According to HSE06 on r2SCAN geometries, an O atom (neighbours In at 2.09 Å (which has 5 O), In at 2.20 Å (5 O), In at 2.23 Å (6 O), In at 2.30 Å (6 O); 2.4 Å from the defect) at an O vacancy (charge +1; the missing O was bonded to 2 In and 2 Ga; nearest metals Ga at 1.9 Å, In at 2.1 Å, Ga at 2.5 Å, In at 2.6 Å and Ga at 3.4 Å) in amorphous InGaZnO4 of low density (5.53 g/cm³) (remark: a learned potential made the glass; this form is never the stable one in HSE06) has a s-projected atomic spin population (PAW sphere) of 0.007 electrons and an on-site p spin magnetisation within the PAW radius of 0.040 electrons.
According to HSE06 on r2SCAN geometries, an H atom (neighbours In at 1.76 Å (which has 4 O), Zn at 1.91 Å (4 O); nearest O at 2.34 and 2.77 Å) at an O vacancy holding one H (charge 0; as H on metal; the missing O was bonded to 1 In and 2 Zn; nearest metals Zn at 1.8 Å, In at 2.2 Å, Zn at 2.5 Å, Zn at 2.8 Å and Zn at 3.0 Å) in amorphous phase of In-Ga-Zn-O with 1:3:6 cation stoichiometry (remark: a learned potential made the glass; it may ionize in a larger cell; this form is never the stable one in HSE06) has a s-projected atomic spin population (PAW sphere) of 0.002 electrons.
At the LAK on r2SCAN geometries level, a Ga atom (neighbours O at 1.83, 1.90 and 1.93 Å; nearest metal Ga at 2.73 Å; 1.97 Å from the defect) with the most spin in its sphere at an O vacancy (charge +1; the missing O was bonded to 1 Ga and 3 Zn; nearest metals Ga at 2.0 Å, Zn at 2.2 Å, Zn at 2.3 Å, Zn at 2.7 Å and Zn at 3.3 Å) in a-GaZnO (Ga:Zn = 1:2) (remark: a learned potential made the glass; this form is never the stable one in HSE06) shows a s-projected atomic spin population (PAW sphere) of 0.119 electrons, an on-site p spin magnetisation within the PAW radius of 0.098 electrons and a nd↑ − nd↓ in the atom's PAW sphere of 0.005 electrons.
At the r2SCAN level, an O atom (neighbours Zn at 1.96 Å (which has 4 O), In at 2.19 Å (5 O), In at 2.20 Å (6 O), In at 2.23 Å (6 O); 2.37 Å from the defect) at interstitial H (charge 0; as H on metal; nearest metals Zn at 1.7 Å, In at 2.5 Å, Ga at 2.6 Å, In at 2.7 Å and In at 2.7 Å) in amorphous In-Ga-Zn oxide (In:Ga:Zn = 2:1:1) (remark: a learned potential made the glass; this form is never the stable one in HSE06) shows a s-projected atomic spin population (PAW sphere) of 0.005 electrons and an on-site p spin magnetisation within the PAW radius of 0.156 electrons.
At the r2SCAN level, an O atom (neighbours Ga at 1.89 Å (which has 4 O), Zn at 1.98 Å (4 O), Zn at 2.03 Å (4 O), Zn at 2.10 Å (3 O); 3.37 Å from the defect) at an O vacancy (charge +1; the missing O was bonded to 4 Zn; nearest metals Zn at 1.8 Å, Zn at 2.3 Å, Zn at 2.5 Å, Zn at 2.7 Å and Zn at 3.1 Å) in a-GaZnO (Ga:Zn = 1:5) (remark: a learned potential made the glass; it may ionize in a larger cell; this form is never the stable one in HSE06) shows a s-projected atomic spin population (PAW sphere) of 0.009 electrons and an on-site p spin magnetisation within the PAW radius of 0.026 electrons.
According to r2SCAN, a Ga atom (neighbours O at 1.81, 1.87, 1.99 and 2.02 Å; nearest metal Ga at 3.05 Å; 1.84 Å from the defect) at an O vacancy (charge +1; the missing O was bonded to 3 Ga; nearest metals Ga at 1.8 Å, Ga at 1.8 Å, Ga at 2.6 Å, Ga at 3.5 Å and Ga at 3.5 Å) in a-GaZnO (Ga:Zn = 2:1) (remark: a learned potential made the glass; this form is never the stable one in HSE06) has a s-projected atomic spin population (PAW sphere) of 0.013 electrons, an on-site p spin magnetisation within the PAW radius of 0.019 electrons and a nd↑ − nd↓ in the atom's PAW sphere of 0.006 electrons.
According to LAK on r2SCAN geometries, an O atom (neighbours Ga at 1.85 Å (which has 4 O), Zn at 1.93 Å (4 O), Zn at 1.95 Å (3 O); 3.22 Å from the defect) at an O vacancy (charge +1; the missing O was bonded to 4 Zn; nearest metals Zn at 1.8 Å, Zn at 1.9 Å, Zn at 2.0 Å, Zn at 2.3 Å and Ga at 3.5 Å) in amorphous In-Ga-Zn oxide (In:Ga:Zn = 1:1:4) (remark: a learned potential made the glass; this form is never the stable one in HSE06) has a s-projected atomic spin population (PAW sphere) of 0.002 electrons and an on-site p spin magnetisation within the PAW radius of 0.048 electrons.
At the r2SCAN level, an O atom (neighbours Ga at 1.84 Å (which has 3 O), Ga at 1.87 Å (4 O), Zn at 1.94 Å (3 O); 2.91 Å from the defect) at an O vacancy (charge +1; the missing O was bonded to 2 Ga and 2 Zn; nearest metals Ga at 1.9 Å, Zn at 1.9 Å, Zn at 2.5 Å, Zn at 3.0 Å and Ga at 3.1 Å) in a-GaZnO (Ga:Zn = 1:1) (remark: a learned potential made the glass; this form is never the stable one in HSE06) shows a s-projected atomic spin population (PAW sphere) of 0.010 electrons and an on-site p spin magnetisation within the PAW radius of 0.040 electrons.